Calculated properties

compound & method & remark & site-to-site spread (SD) of the occupied defect Kohn-Sham eigenvalue, charge state 0 [eV] \\
\hline
O-site vacancy in an amorphous InGaZnO$_4$ model cooled at 3 K/ps & HISS & a learned potential made the glass; leaves out levels buried in the valence band; some of its traps are shallow in r2SCAN, and may ionise in a larger cell & 0.47 \\